- SrCu4As2 (space group P42/mnm, no. 136), Zn_{Cu} defect, site fraction 1/16: HSE06 ΔE_sub 0.01 eV
- Pd3Cu7 (space group C2/m): HSE06 calculated band-gap energy 0.00 eV
- Zr2Ta4C5Si (space group Pm), neutral N interstitial, 24-atom cell: OFR2 electronic density of states near the Fermi level (within about 0.4 eV) 0.320 states/eV per atom
- (1 0 0) NbRhNi2 surface (space group Pmmn, no. 59), t_film = 8.5 Å: HSE06 electronic density of states near the Fermi level (within about 0.2 eV) 0.502 states/eV per atom
- Cr4BiSe8 (space group R-3m), neutral B interstitial, 26-atom cell, from the pure elements: r2SCAN+rVV10 (remark: doubtful: it includes the strain energy of another functional's geometry) E_form 1.61 eV
- Ba2TlPCl2 (space group P-6m2): PET-OMAD-S (machine-learned potential) volume 33.7 Å³ per atom
- chalcopyrite AgAlTe2, Rh_{Al} defect, site fraction 1/8: r²SCAN cell spin magnetic moment 2 μB, highest spin moment of any atom 1.060 μB
- Cr4Fe5 (space group I4/mmm, no. 139), vanadium incorporated on the Cr sublattice, site fraction 1/12: r2SCAN+rVV10 (remark: doubtful) electronic density of states near the Fermi level (within about 0.4 eV) 0.595 states/eV per atom, near-E_F spin polarization 10.84 %, cell spin magnetic moment 35.1 μB, highest spin moment of any atom 2.638 μB
- (11-20) CsLiZrF6 surface (space group P312, no. 149), t_film = 5.5 Å: r²SCAN calculated smallest direct gap 7.662 eV
- V2CS (space group P63/mmc): HSE06 electronic density of states near the Fermi level (within about 0.4 eV) 0.222 states/eV per atom
- Ti2CuAl3 (space group P3m1, no. 156), neutral Vac_{Ti} defect (next to 6 Al and 6 Ti), simulation box of 24 atoms: r²SCAN electronic density of states near the Fermi level (within about 0.4 eV) 0.671 states/eV per atom
- TlSn2Br5 (space group Fmmm, no. 69), Sb_{Sn} defect, site fraction 1/8: PBEsol (remark: doubtful) ΔE_sub 1.68 eV
- (11-20) Zr2S surface (space group P-3m1, no. 164), t_film = 10.6 Å: r²SCAN work function Φ 3.28 eV
- (0 1 0) Cd5SSeTe3 surface (space group Cm, no. 8), t_film = 6.7 Å: HSE06 calculated band-gap energy 2.33 eV
- (1 0 1) Ag4Al3 surface (space group I4/mmm, no. 139), t_film = 8.5 Å: TM electronic density of states near the Fermi level (within about 0.2 eV) 0.349 states/eV per atom
- LaIrRhSnP (space group P4/nmm), neutral La vacancy, 30-atom cell, from the pure elements: r²SCAN E_form 4.68 eV
- (11-20) Ti3AgS6 surface (space group R-3, no. 148), t_film = 8.8 Å: PET-MAD-S 1.6 (machine-learned potential) surface energy γ 0.52 J/m^2
- (11-20) RuCu surface (space group P-6m2, no. 187), t_film = 7.8 Å: r2SCAN+rVV10 (remark: doubtful) electronic density of states near the Fermi level (within about 0.2 eV) 1.224 states/eV per atom
- TaPt (space group Cmcm, no. 63): PET-MAD-S 1.6 (machine-learned potential) frequency of the lowest Γ-point optical mode (negative values denote imaginary frequencies) 91.81 cm^-1
- (0 1 0) Ga2AlNAs2 surface (space group Cm, no. 8), t_film = 7.5 Å: HSE06 (remark: doubtful: it includes the strain energy of another functional's geometry) surface energy γ 0.58 J/m^2
- ZrTiFe2H2 (space group C2/m, no. 12): PBEsol ΔE_f -0.34 eV per atom
- NiCu3 (space group P4/mmm): r2SCAN+rVV10 electronic density of states near the Fermi level (within about 0.4 eV) 0.692 states/eV per atom
- HfCu8In3 (space group Cm, no. 8), Sn_{In} defect (next to 12 Cu, 3 Hf and 1 In), site fraction 1/9: optPBE-vdW electronic density of states near the Fermi level (within about 0.4 eV) 0.320 states/eV per atom
- Cd3HgSe2Te2 (space group Cm, no. 8), S_{Te} defect (next to 2 Cd and 2 Hg), site fraction 1/8: HSE06 (remark: doubtful: it includes the strain energy of another functional's geometry) ΔE_sub -0.05 eV
- TaPd6Al (space group P4/mmm, no. 123), neutral Ta_{Al} defect, 32 atoms per supercell, pure elements as reference: LAK (remark: doubtful: it includes the strain energy of another functional's geometry) E_form 2.08 eV
- NbWV2S8 (space group P3m1, no. 156): r2SCAN+D3(BJ) unit-cell parameter a 3.214 Å, c-axis lattice parameter 24.33 Å
- MgZr3O (space group Pm-3m, no. 221), N_{O} defect, site fraction 1/8: r2SCAN+rVV10 (remark: doubtful: it includes the strain energy of another functional's geometry) ΔE_sub 1.38 eV
- (10-10) Rh3Cu surface (space group R-3m, no. 166), t_film = 7.7 Å: r²SCAN surface energy γ 2.42 J/m^2
- Ti3Pd3Si2Ge (space group P-6, no. 174): r²SCAN electronic density of states near the Fermi level (within about 0.4 eV) 0.583 states/eV per atom, mixing energy relative to TiPdGe and TiPdSi in the P-62m structure -6.217 meV atom⁻¹
- Ca2MgGa3Al4 (space group P-4m2, no. 115), neutral Vac_{Ca} defect, simulation box of 30 atoms: r2SCAN+rVV10+SOC electronic density of states near the Fermi level (within about 0.4 eV) 0.243 states/eV per atom
- Ag3MnF7, (010)-oriented slab, roughly 11 angstroms thick, using the ordered phase's crystallographic axes, outermost silver atoms replaced by sodium: PBEsol ionization potential 5.49 eV
- ordered W0.25Mo0.75 (space group Fm-3m, no. 225), Fe_{Mo} defect (next to 4 Mo and 4 W), 8.33% Fe-doped: HSE06 (remark: doubtful: the k-mesh, or the interpolation on it, may be too coarse) cell spin magnetic moment 2 μB